Computed values

crystal  space group  case  method  remark  result
Si2N2O  Cmc21  Al on Si's site, in its lowest form at each charge  HSEsol  not checked against measurements  transition level above valence band (+1/0) 0.01 eV; pressure coefficient of the transition level's height above the valence band (+1/0) 12 meV/GPa; pressure coefficient of the transition level's depth below the conduction band (+1/0) 47 meV/GPa
In-substituted Al0.67Sc0.33N in the zinc blende structure, with an In cation site fraction of 8.33%  -  stress-free, Al28Sc16In4N48 SQS supercell, one configuration  r2SCAN+rVV10  -  volume per cation site 24.01 Å³
amorphous In-Ga oxide (In:Ga = 1:2)  -  Ga atom (bonded to 5 O; 3.64 Å from the defect) at an O vacancy holding one H (charge -1; as H on metal; the missing O was bonded to 1 In and 3 Ga; nearest metals In at 2.0 Å, Ga at 2.1 Å, Ga at 2.2 Å, Ga at 2.4 Å and Ga at 3.2 Å)  LAK on r2SCAN geometries  such values missed their lab check; a learned potential made the glass; metals trap two of the electrons, and in HSE06 such forms are almost never as stable as charge +1  quadrupole coupling C_Q of ⁷¹Ga -18.2 MHz
gaseous ZnH(tBu)  -  name: (tert-butyl)hydridozinc  PBE0-D3(BJ)//ωB97X-D3(BJ)  not checked against measurements; the ion is at best metastable  adiabatic electron affinity -0.24 eV; anion vertical detachment energy 0.38 eV
the reaction MoO2Cl2* + SiCl3* → MoO2Cl* + SiCl4* on Si-terminated tetragonal MoSi2(112)  -  -  rev-vdW-DF2  this method puts whole depositions too far uphill; the surface itself rearranges  reaction energy (each species adsorbed separately) 0.40 eV
reaction Rh(hfac)(CO)2(g) + 5/4 O2(g) → Rh(s) + CF3CHO(g) + 3/2 CF2O(g) + 1/2 CO2(g) + 3 CO(g)  -  hfac: hexafluoroacetylacetonate  ωB97M(2) with measured sublimation enthalpies  the same calculation in ωB97M-V missed its lab check  reaction enthalpy at 298 K -3.27 eV
3C-silicon carbide  F-43m  V(C)-N(C) pair, lowest-energy configuration for each charge state  DFT-HSE06  not checked against measurements  relaxation volume (charge 0) -2.9 Å³; slope of the formation energy with tensile biaxial strain in the (001) plane (charge 0, minimum over orientations) 31 meV/%; slope of the formation energy with tensile biaxial strain in the (001) plane (charge 0, maximum over orientations) 67 meV/%; slope of the formation energy with tensile strain under uniaxial stress along [110] (charge 0, minimum over orientations) -102 meV/%; slope of the formation energy with tensile strain under uniaxial stress along [110] (charge 0, maximum over orientations) 173 meV/%
Ru(acac)2(CO)2 adsorbed on Ru(0001) precovered with 1.3 acac per nm²  -  1.59 nm² cell, acac: acetylacetonate  rev-vdW-DF2  -  net Bader charge on the adsorbate -1.43 e; work function change on adsorption -0.66 eV; highest harmonic wavenumber of the adsorbate 3116 cm-1
CrP2 (chromium diphosphide)  C2/m  relaxed using the r2SCAN functional, b the shortest axis and a the longest  PBEsol + Boltzmann transport with a constant relaxation time  the same calculation in r2SCAN missed its lab check on Hall coefficients for a constant mean free path; a component's sign depends on the scattering that is assumed; so anisotropic that a polycrystal's value can lie far from the mean  ordinary weak-field Hall coefficient at 295 K (negative if electron-like) (averaged over directions) -3.38 ×10⁻¹⁰ m³/C
hafnium indium carbide MAX phase  -  crystal structure from r2SCAN  DFT-PBEsol  -  mean Fermi velocity 6.80 ×10⁵ m/s
strontium lead germanide (Sr2PbGe2)  Cmmm  DFT-r2SCAN optimised structure, a_0 < c_0 < b_0  HSE06 + Boltzmann transport with a constant mean free path  the same calculation in r2SCAN missed its lab check; a component's sign depends on the scattering that is assumed  ordinary weak-field Hall coefficient at 295 K (negative if electron-like) (field along a) 3.58 ×10⁻¹⁰ m³/C; ordinary weak-field Hall coefficient at 295 K (negative if electron-like) (field along b) 0.480 ×10⁻¹⁰ m³/C; ordinary weak-field Hall coefficient at 295 K (negative if electron-like) (field along c) 6.11 ×10⁻¹⁰ m³/C; ordinary weak-field Hall coefficient at 295 K (negative if electron-like) (averaged over directions) 3.39 ×10⁻¹⁰ m³/C
AlClI_ad → AlI_ad + Cl_ad on Al-terminated γ-TiAl (110)  -  -  harmonic transition-state theory on RPBE//rev-vdW-DF2  -  log10 of the forward rate constant in s⁻¹ (200 °C) 9.1; log10 of the forward rate constant in s⁻¹ (300 °C) 9.7; log10 of the forward rate constant in s⁻¹ (400 °C) 10.2; log10 of the backward rate constant in s⁻¹ (300 °C, per site at unit coverages) 11.5